Computed values

formula	space group	case	theory	isotope shift of the harmonic wavenumber (¹⁵N in place of ¹⁴N at the defect's N) [cm-1]	isotope shift of the harmonic wavenumber (¹⁵N in place of ¹⁴N at an N 1.57 Å from the defect's N) [cm-1]
wurtzite gallium nitride	P63mc	complex of gallium-site tin and a nitrogen interstitial, charge 0, C1 but nearly Cs symmetry, local vibrational mode: the 2nd highest of 4	r2SCAN	-10.0	-11.1